Calculated properties

With r²SCAN, we obtain for CsCl-type AlIr (face: (1 0 0), rich: Al) a (100) surface energy γ for the lowest-energy termination at the aluminum-rich limit of 2.10 J/m^2 and a (100) work function (most stable termination, Al-rich limit) of 4.02 eV.